{"formula": "YMo5", "sg": "No. 123", "xc": "r²SCAN", "volume [Å³/atom]": 17.4}
{"formula": "Bi3GaSe6", "sg": "No. 62", "xc": "r²SCAN", "volume [Å³/atom]": 29.1}
{"formula": "AsTe3", "sg": "No. 230", "xc": "r2SCAN+rVV10", "volume [Å³/atom]": 28.5}
{"formula": "Ag4AlVO6", "sg": "No. 31", "xc": "r²SCAN", "volume [Å³/atom]": 14.4}